DFT results

Crystal, System, Method, Remark, Transition level above valence band of amorphous InGaZnO4 (+1/-1) [eV]
"H interstitial at the a-SiO2/a-InGaZnO4 interface, structural model 2", "within amorphous SiO2, 2.0 Å off interface 2, attached to 1 O in charge state q = +1, to 1 Ga and 1 In in charge state q = -1", HISS, one site in one model; one charge is only metastable; its depth differs with its charge; the same calculation in HSE06 missed its lab check, 3.97